{"formula": "layered h-GaN (constrained flat) with 50% Sc on the cation sublattice and the dopants successively filling adjacent c-planes", "case": "σ = 0, Ga₂₄Sc₂₄N₄₈ supercell", "xc": "r2SCAN meta-GGA", "remark": "not checked against measurements", "energy relative to the wurtzite phase [meV per formula unit]": 96.9}
{"formula": "B3 (zinc blende) Al₀.₆₇Sc₀.₃₃N containing 18.8 at.% substitutional Mg (cation-site basis) and 6.25% compensating V_N (N-site basis)", "case": "fully relaxed, single Al₂₃Sc₁₆Mg₉N₄₅ SQS", "xc": "r²SCAN+rVV10", "remark": "not checked against measurements", "energy relative to the wurtzite phase [meV per formula unit]": 138.7}
{"formula": "Mg+Ta co-substituted AlN in the zinc blende structure (cation site fractions: Mg 25%, Ta 12.5%)", "case": "fully relaxed, single Al₃₀Mg₁₂Ta₆N₄₈ SQS", "xc": "DFT (PBEsol)", "remark": "not checked against measurements", "energy relative to the wurtzite phase [meV per formula unit]": 84.7}
{"formula": "rock-salt AlN co-doped with 4.17 at.% Mg and 4.17 at.% Si (cation basis)", "case": "fully relaxed, single Al₄₄Mg₂Si₂N₄₈ SQS", "xc": "r²SCAN+rVV10", "remark": "this method missed its lab check", "energy relative to the wurtzite phase [meV per formula unit]": 316.2}
{"formula": "Sc-doped zinc-blende AlN (12.5% of cations replaced)", "case": "fully relaxed, single Al₄₂Sc₆N₄₈ SQS", "xc": "r2SCAN meta-GGA", "remark": "not checked against measurements", "energy relative to the wurtzite phase [meV per formula unit]": 67.0}
{"formula": "AlN:Ca,O (layered hexagonal, planarity enforced, Ca = 8.33% of cations, O = 8.33% of anions)", "case": "fully relaxed, single Al₄₄Ca₄N₄₄O₄ SQS", "xc": "HSE06 on r²SCAN+rVV10 geometries", "remark": "not checked against measurements", "energy relative to the wurtzite phase [meV per formula unit]": 205.7}
{"formula": "Al₀.₆₇Sc₀.₃₃N:Y (8.33 cat%), layered hexagonal structure with the layers fixed flat", "case": "fully relaxed, single Al₂₈Sc₁₆Y₄N₄₈ SQS", "xc": "DFT-LDA", "remark": "not checked against measurements", "energy relative to the wurtzite phase [meV per formula unit]": 49.7}
{"formula": "zinc blende Al0.67Sc0.33N with Ca on 8.33% of the cation sites and O on 8.33% of the anion sites", "case": "stress-free, one quasi-random Al28Sc16Ca4N44O4 cell", "xc": "DFT (PBEsol)", "remark": "not checked against measurements", "energy relative to the wurtzite phase [meV per formula unit]": 134.0}
{"formula": "GaN:Yb (16.7 cat%), layered hexagonal structure with the layers fixed flat", "case": "fully relaxed, single Ga₄₀Yb₈N₄₈ SQS", "xc": "r²SCAN+rVV10", "remark": "not checked against measurements", "energy relative to the wurtzite phase [meV per formula unit]": 352.9}
{"formula": "rock salt-type GaN:Sc (25% of cations)", "case": "fully relaxed, single Ga₃₆Sc₁₂N₄₈ SQS", "xc": "r2SCAN meta-GGA", "remark": "the same calculation in r2SCAN+rVV10 missed its lab check", "energy relative to the wurtzite phase [meV per formula unit]": 493.4}
{"formula": "hexagonal Al₀.₆₇Sc₀.₃₃N (layered, basal planes fixed flat) with 12.5% Ca cation-site occupancy and a compensating N-site vacancy fraction of 4.17%", "case": "fully relaxed, single Al₂₆Sc₁₆Ca₆N₄₆ SQS", "xc": "r2SCAN meta-GGA", "remark": "not checked against measurements", "energy relative to the wurtzite phase [meV per formula unit]": 51.4}
{"formula": "layered hexagonal Al₀.₇₅Sc₀.₂₅N held planar, containing substitutional oxygen on 12.5% of anion sites compensated by vacancies on 4.17% of cation sites", "case": "fully relaxed, single Al₃₄Sc₁₂N₄₂O₆ SQS", "xc": "DFT (PBEsol)", "remark": "not checked against measurements", "energy relative to the wurtzite phase [meV per formula unit]": 78.7}